Calculated properties

formula & system & functional & remark & barrier height ΔE‡ referenced to the adsorbed reactant state [eV] & E(TS) − E(separated reactants) [eV] & reverse activation barrier Ea,r with respect to the adsorbed products [eV] \\
\hline
α-cristobalite SiO2(101) slab with 4.9 single Si–OH groups per square nanometer of surface & reaction O-AlMe(OiPr)* + N2H4 → O-Al(OiPr)(NHNH2)* + CH4 (co-reactant's ligand exchange; following O-H* + AlMe2(OiPr) → O-AlMe(OiPr)* + CH4; the grafted Al is bonded to one O and one OH of the surface), computational cell spanning 1.63 nm^2 & HSE06-D3(BJ)//r2SCAN+rVV10 with a CCSD(T) cluster correction & r2SCAN+rVV10 missed its lab check on barriers & 1.71 & 0.77 & 1.64 \\
β-Si3N4(0001) with 6.0 NH2 and 6.0 NH per nm² & reaction N-InMe(NH2)* + NH3 → N-In(NH2)2* + CH4 (co-reactant's ligand exchange; following N-H* + InMe3 → N-InMe2* + CH4 and then N-InMe2* + NH3 → N-InMe(NH2)* + CH4; the grafted In is bonded to one N and two NH2 of the surface), 1.50 nm² cell & rev-vdW-DF2//r2SCAN+rVV10 & r2SCAN+rVV10 missed its lab check on barriers & 1.53 & 1.15 & 1.76 \\